Computed values

Crystal	Space group	Functional	Remark	ΔE_f [eV atom⁻¹]
CrWMo2Ta2N6	Cm	MS-B86bl	doubtful: it includes the strain energy of another functional's geometry	-0.39
Y3RhNi	P21/m	DFT-LDA	doubtful: it includes the strain energy of another functional's geometry	-0.49
LaAg4Sn	F-43m	BEEF-vdW	-	-0.24
Ca5AuZn4	P4/mmm	DFT (r2SCAN)	-	-0.34
CuLaO3	Pbcm	DFT (PBEsol)	-	-2.08
Cr2WTiN2	P4mm	DFT (r2SCAN)	-	-0.68
ZnRh9Nb2	P4/mmm	PET-OMat-S (machine-learned potential)	-	-0.39
MnKRbF6	F-43m	DFT (PBEsol)	-	-2.72